1. SrLa2Se4 (space group I-42d), point defect As_{Se}: r2SCAN, against HSE06's band edges donor level below the CBM 1.58 eV, acceptor energy level EA measured from the top of the valence band 1.09 eV, deepest defect energy level (above the VBM or below the CBM, whichever is closer) 1.09 eV, acceptor PL peak energy 1.07 eV, classical capture barrier height in the configuration coordinate diagram 0.53 eV
2. cubic Lu2Ge2O7, point defect Cl_{i}: r2SCAN, against HSE06's band edges donor level below the CBM 2.74 eV, acceptor energy level EA measured from the top of the valence band 2.56 eV, deepest defect energy level (above the VBM or below the CBM, whichever is closer) 2.56 eV
3. MgBe2Te2Se (space group P3m1), interstitial H: r2SCAN+rVV10, against HSE06's band edges donor level below the CBM 2.12 eV, acceptor energy level EA measured from the top of the valence band 0.68 eV, deepest defect energy level (above the VBM or below the CBM, whichever is closer) 0.68 eV, formation energy of H_i⁺ at the VBM 1.28 eV
4. Hf2GeSiO8 (space group I-4m2), point defect Ag_{i}: r2SCAN, against HSE06's band edges donor level below the CBM 2.17 eV, deepest defect energy level (above the VBM or below the CBM, whichever is closer) 2.17 eV, acceptor energy level EA measured from the top of the valence band 4.70 eV
5. LiCu3I4 (space group Pnma), point defect H_{i}: r2SCAN, against HSE06's band edges donor level below the CBM 2.96 eV, acceptor energy level EA measured from the top of the valence band 1.26 eV, deepest defect energy level (above the VBM or below the CBM, whichever is closer) 1.26 eV, formation energy of H_i⁺ at the VBM 1.34 eV
6. SrTi3O7 (space group P21/m), point defect H_{i}: r2SCAN, against HSE06's band edges donor level below the CBM 0.17 eV, acceptor energy level EA measured from the top of the valence band 3.95 eV, deepest defect energy level (above the VBM or below the CBM, whichever is closer) 0.17 eV, formation energy of H_i⁺ at the VBM relative to H2 gas -2.24 eV
7. Ra2MgWO6 (space group Fm-3m), point defect Ni_{i}: r2SCAN, against HSE06's band edges donor level below the CBM 0.51 eV, deepest defect energy level (above the VBM or below the CBM, whichever is closer) 1.51 eV
8. Dy15H4O15F11 (space group Cm), point defect Ca_{Dy}: r2SCAN, against HSE06's band edges (remark: 4f levels left out) donor level below the CBM 3.16 eV, acceptor energy level EA measured from the top of the valence band 2.44 eV, deepest defect energy level (above the VBM or below the CBM, whichever is closer) 2.44 eV
9. Ho3PON4 (space group I4/mcm), point defect H_{i}: r2SCAN, against HSE06's band edges (remark: 4f levels left out) donor level below the CBM 0.11 eV, deepest defect energy level (above the VBM or below the CBM, whichever is closer) 0.11 eV, acceptor energy level EA measured from the top of the valence band 2.62 eV
10. BeSiAs2 (space group Pna21), point defect H_{i}: r2SCAN, against HSE06's band edges donor level below the CBM 0.99 eV, acceptor energy level EA measured from the top of the valence band 0.56 eV, deepest defect energy level (above the VBM or below the CBM, whichever is closer) 0.56 eV, formation energy of H_i⁺ at the VBM relative to H2 gas 1.51 eV
11. CaAg2SnO4 (space group C2/c), point defect Pd_{Ag}: r2SCAN+rVV10, against HSE06's band edges donor level below the CBM 1.68 eV, acceptor energy level EA measured from the top of the valence band 1.81 eV, deepest defect energy level (above the VBM or below the CBM, whichever is closer) 0.66 eV, acceptor PL peak energy 1.48 eV, classical capture barrier height in the configuration coordinate diagram 2.67 eV
12. RbScAl4CTeSe5 (space group Cm), point defect B_{C}: r2SCAN+rVV10, against HSE06's band edges donor level below the CBM 2.01 eV, dopant acceptor level above the VBM 0.51 eV, deepest defect energy level (above the VBM or below the CBM, whichever is closer) 0.51 eV
13. Ba3Si4Te (space group I4/mcm), point defect H_{i}: r2SCAN, against HSE06's band edges donor level below the CBM 0.15 eV, acceptor energy level EA measured from the top of the valence band 1.15 eV, deepest defect energy level (above the VBM or below the CBM, whichever is closer) 0.15 eV, formation energy of H_i⁺ at the VBM 0.13 eV
14. Hg2Nb2O7 (space group C2/c), Na on Hg's site: r2SCAN, against HSE06's band edges donor level below the CBM 3.02 eV, acceptor energy level EA measured from the top of the valence band 0.78 eV, deepest defect energy level (above the VBM or below the CBM, whichever is closer) 0.78 eV
15. Hg2SnSe4 (space group I-4), point defect H_{i}: a hydrogen-like model (on r2SCAN+rVV10's band mass) (remark: a hydrogen-like estimate) donor level below the CBM 0.00 eV, deepest defect energy level (above the VBM or below the CBM, whichever is closer) 0.00 eV
16. orthorhombic CaTiO3, point defect H_{i}: a hydrogen-like model (on r2SCAN's band mass) (remark: a hydrogen-like estimate) donor level below the CBM 0.00 eV, deepest defect energy level (above the VBM or below the CBM, whichever is closer) 0.00 eV